{"compound": "RuPt", "space_group": "P4/mmm, #123", "method": "r²SCAN", "K_0 [GPa]": 307}
{"compound": "GaAl2P3", "space_group": "P3m1", "system": "at 1 GPa", "method": "DFT-LDA", "cell volume per atom [Å³/atom]": 19.9}
{"compound": "Al2CS", "space_group": "P-4m2, #115", "method": "GGA-PBEsol", "hole effective mass m_h* harmonically averaged over directions [m_e]": 0.453, "modulus of rigidity (Hill average) [GPa]": 66.45, "VRH Young's modulus [GPa]": 167.8, "elastic stiffness c11 [GPa]": 245.7, "elastic stiffness c12 [GPa]": 26.11}
{"compound": "Sr2CaRuO6", "space_group": "I4/m, #87", "method": "GGA-PBEsol", "remark": "without LO-TO splitting", "highest optical phonon frequency at Γ [cm⁻¹]": 745}
{"compound": "LuScCu2O2Se2", "space_group": "P4mm, #99", "method": "r²SCAN", "effective mass of electrons [m_e]": 1.63}
{"compound": "LaOsSi3", "space_group": "Fmm2", "method": "rMS-RPBEl", "density of states N(E) averaged over approximately E_F ± 0.4 eV [states/eV per atom]": 0.352}
{"compound": "Nb5VMo2", "space_group": "C2, #5", "system": "uniaxial ε_[100] = -4.5%, ε_⊥ = 0", "method": "r²SCAN", "lowest zone-center optical phonon frequency (negative if imaginary) [cm⁻¹]": 158.7}
{"compound": "SrMnCoP2", "space_group": "I-4m2, #119", "method": "HSE", "density of states N(E) averaged over approximately E_F ± 0.2 eV [states/eV per atom]": 0.304}
{"compound": "Mg4Sn3GeAs8", "space_group": "P1, #1", "method": "DFT-LDA", "effective mass of electrons [m_e]": 0.05}
{"compound": "C40 TaGe2", "space_group": "P6422, #181", "method": "HSE", "remark": "without LO-TO splitting", "highest optical phonon frequency at Γ [cm⁻¹]": 257}
{"compound": "La2FeAlO6", "space_group": "I4/m", "system": "+3% biaxial strain in the (001) plane, other dimensions held", "method": "HISS", "remark": "not the ground state", "lowest zone-center optical phonon frequency (negative if imaginary) [cm⁻¹]": -104.0}
{"compound": "RbInGeBr6", "space_group": "P312, #149", "method": "PET-OMat-S (machine-learned potential)", "formation energy from the elements [eV atom⁻¹]": -1.12}